compound; symmetry; case; functional; remark; result
CuCaP; P6_3/mmc; -; rSCAN; doubtful: the average over energy may be far from the value at the Fermi level itself, and can even change the other way; N(E) within ~0.2 eV of EF 0.091 states/eV per atom
NiPt3Fe2; C2/m; -; HSE06; -; "N(E) within ~0.2 eV of EF 0.254 states/eV per atom; spin polarization around the Fermi energy -31.73 %; maximum local spin moment 3.677 Bohr magnetons"
Al5PAsSb3; Imm2; at 2 GPa; r²SCAN; doubtful; "average high-frequency dielectric constant 9.300; polarization-averaged long-wavelength refractive index 3.050"
In2GaZnAu4Ca2; C222; -; MACE-MPA-0 (machine-learned potential); -; average volume per atom 23 Å³ per atom
Al5RhZr; P4/mmm; -; MS2; -; enthalpy of formation -0.6 eV per atom
ZnCd4Se2Te3; Imm2; -; PBEsol; -; conduction-band effective mass 0.05 mₑ
Ge2Sn3; R3m; -; PBEsol; -; average volume per atom 30 Å³ per atom
Ag2KPTe4; I-42m; -; HSE06; -; "computed minimum direct band gap 0.943 eV; mh* (harmonic average over directions) 0.516 mₑ"